With HSE06, we obtain for the S-vacancy pair (S_O–Vac_O) in monoclinic hafnium dioxide in P21/c, monoclinic (charge -1, spin 1/2, on the O site with 3 Hf at a mean 2.08 Å and the O site with 3 Hf at a mean 2.08 Å, about C1 symmetry, nucleus: Hf with 6 O at 2.04 to 2.31 Å and 1 S at 2.40 Å, 4.46 Å from the atom with the most spin) (remark: hardly checked against measurements for such a metal; this charge is never the stable one; the orbital term is left out, and may be large; the isotropic part lacks core polarization) an isotropic ¹⁷⁷Hf hyperfine coupling a of 23.8 MHz and an axial ¹⁷⁷Hf hyperfine coupling b (A∥ = a + 2b) of 1.31 MHz.